CdZnPb2As4 in I-4, on the lattice of CdZnPb2Sb4 | DFT (r2SCAN) | electronic DOS in a window of about ±0.2 eV centered on the Fermi energy 0.106 states/eV per atom
AuNTi3 in Pm-3m, no. 221, (001) biaxial strain, ε = +2% | HISS (remark: doubtful: the cells may be in different spin or electronic states, so their differences needn't come from the stated change) | electronic DOS in a window of about ±0.2 eV centered on the Fermi energy 0.232 states/eV per atom | degree of spin polarisation around E_F 10.27 % | maximum local spin moment 0.658 μ_B | strain-induced change in total energy -32.67 meV per atom
CaMgN4Sr2Zn2 in Amm2, no. 38 | PET-OMAD-S (machine-learned potential) | enthalpy of formation -0.56 eV per atom
Hg2S4SeZn3 in I-4m2, no. 119 | hybrid DFT (HSE06) | electron effective mass m* 0.14 m_0
Ag5Ti in P4/mmm, no. 123 | r2SCAN+rVV10 (remark: doubtful: it includes the strain energy of another functional's geometry) | enthalpy of formation 0.04 eV per atom
Cl2I4Rb2Zr in C2/m, no. 12, (001) biaxial strain, ε = +1% | r2SCAN+D3(BJ)-ATM+SOC | calculated band gap 2.22 eV
CoGaNi2 in P4/mmm, no. 123, constrained to the PtNi2Ga lattice | hybrid DFT (HSE06) | electronic DOS in a window of about ±0.2 eV centered on the Fermi energy 0.344 states/eV per atom | degree of spin polarisation around E_F -19.92 % | maximum local spin moment 2.021 μ_B
CaPb3Ga4O10 in P1 | DFT (r2SCAN) | V/N 13.3 Å^3/atom
MgO4Sc2 in Fd-3m, no. 227 | DFT (r2SCAN) | κ_l,avg (300 K) 24.67 W m⁻¹ K⁻¹ | κ_l,avg (300 K, no isotope scattering) 24.87 W m⁻¹ K⁻¹
La2O5Pd2 in P4_2/m, no. 84, under +1.5% shear between [001] and [110] | DFT (r2SCAN) (remark: without LO-TO splitting) | highest Γ-point phonon frequency 564 cm^-1
AuPd2Zn3 in P4/mmm, no. 123, (001) biaxial strain, ε = +1.5% | LDA (VWN) | electronic DOS in a window of about ±0.2 eV centered on the Fermi energy 0.330 states/eV per atom
Al3AsPSb in C222_1, no. 20 | DFT (r2SCAN) | unit cell dimension a 5.785 Å | cell parameter along the b axis 17.25 Å | c lattice constant 5.774 Å | density 3.558 g cm⁻³ | average nearest-neighbor distance ⟨d_NN⟩ 2.447 Å